gaseous BMeI, name: iodo(methyl)boron by CCSD(T)//ωB97X-D3(BJ) -> adiabatic ionization potential 6.52 eV
gaseous SnCl3(OiPr), name: trichloro(isopropoxo)tin by PBE0-D3(BJ)//ωB97X-D3(BJ) (remark: not checked against measurements; the ion is at best metastable) -> adiabatic ionization potential 9.47 eV